Relaxed structures from a DFT study of the reaction Ru(C2H5)Cp(CO)2* → Ru(C2H5)Cp(CO)* + CO* on Ru(10-15) precovered with 8.9 O per nm²

They can include metastable forms and reference structures, such as a clean host or a free molecule. Learned potentials proposed many of the starting structures, and made any amorphous part.

A slab (O15Ru100), relaxed in rev-vdW-DF2 with the first 50 atoms held:
115
Lattice="14.2115 0 0 -6.4626 11.9131 0 0 0 25" pbc="T T F"
Ru 7.378 0.919 6
Ru 6.086 3.301 6
Ru 4.793 5.684 6
Ru 3.501 8.067 6
Ru 2.208 10.449 6
Ru 0.273 0.148 6.134
Ru -1.02 2.53 6.134
Ru -2.312 4.913 6.134
Ru -3.605 7.296 6.134
Ru -4.897 9.678 6.134
Ru 4.793 1.058 6.803
Ru 3.501 3.441 6.803
Ru 2.208 5.824 6.803
Ru 0.916 8.206 6.803
Ru -0.377 10.589 6.803
Ru 11.899 0.287 6.937
Ru 10.607 2.67 6.937
Ru 9.314 5.053 6.937
Ru 8.022 7.435 6.937
Ru 6.729 9.818 6.937
Ru 2.208 1.198 7.607
Ru 0.916 3.581 7.607
Ru -0.377 5.963 7.607
Ru -1.669 8.346 7.607
Ru -2.962 10.729 7.607
Ru 9.314 0.427 7.741
Ru 8.022 2.81 7.741
Ru 6.729 5.192 7.741
Ru 5.437 7.575 7.741
Ru 4.144 9.957 7.741
Ru -0.377 1.338 8.411
Ru -1.669 3.72 8.411
Ru -2.962 6.103 8.411
Ru -4.254 8.485 8.411
Ru -5.547 10.868 8.411
Ru 6.729 0.567 8.544
Ru 5.437 2.949 8.544
Ru 4.144 5.332 8.544
Ru 2.852 7.714 8.544
Ru 1.559 10.097 8.544
Ru 11.25 1.477 9.214
Ru 9.957 3.86 9.214
Ru 8.665 6.242 9.214
Ru 7.372 8.625 9.214
Ru 6.08 11.008 9.214
Ru 4.144 0.706 9.348
Ru 2.852 3.089 9.348
Ru 1.559 5.471 9.348
Ru 0.267 7.854 9.348
Ru -1.026 10.237 9.348
Ru 8.668 1.627 10.015
Ru 7.367 4.001 10.008
Ru 6.089 6.387 10.031
Ru 4.79 8.76 10.03
Ru 3.495 11.142 10.018
Ru 1.546 0.838 10.108
Ru 0.289 3.221 10.147
Ru -2.324 7.979 10.121
Ru -3.611 10.382 10.145
Ru -1.023 5.628 10.161
Ru 6.043 1.742 10.788
Ru 4.778 4.115 10.809
Ru 3.473 6.514 10.788
Ru 2.177 8.891 10.789
Ru 0.888 11.283 10.815
Ru 13.157 0.978 10.91
Ru 11.88 3.342 10.92
Ru 10.583 5.729 10.909
Ru 9.289 8.123 10.948
Ru 7.985 10.516 10.932
Ru 2.197 4.314 11.619
Ru 0.921 6.643 11.63
Ru -1.661 11.443 11.629
Ru 3.525 1.904 11.67
Ru 9.348 3.517 11.692
Ru -0.352 9.052 11.664
Ru 10.553 1.137 11.784
Ru 8.041 5.858 11.825
Ru 6.736 8.281 11.812
Ru 5.442 10.663 11.803
Ru -0.391 4.36 12.327
Ru 0.762 2.03 12.428
Ru -3.063 9.246 12.371
Ru -4.278 11.436 12.391
Ru 8.105 1.226 12.528
Ru 6.737 3.742 12.519
Ru -1.727 6.719 12.459
Ru 5.498 6.051 12.612
Ru 4.182 8.435 12.59
Ru 2.919 10.858 12.596
Ru 12.576 2.207 13.089
Ru 11.262 4.484 13.131
O 2.372 1.29 13.248
Ru 9.896 7.04 13.243
Ru 7.386 11.656 13.186
O -1.464 8.524 13.261
Ru 8.719 9.304 13.303
Ru 5.494 1.445 13.412
Ru 4.131 3.845 13.368
Ru 2.862 6.19 13.37
Ru 1.628 8.566 13.369
Ru 0.304 10.951 13.375
O 9.731 0.688 13.591
O 7.154 5.389 13.589
O 5.806 7.785 13.56
O 4.517 10.152 13.562
O 7.189 2.363 13.898
O -2.717 6.113 14.133
O 4.419 2.472 14.639
O 7.764 10.556 14.575
O 3.094 4.81 14.659
O 1.855 7.176 14.659
O 9.186 8.027 14.667
O 0.709 9.596 14.674
O -0.707 11.904 14.656
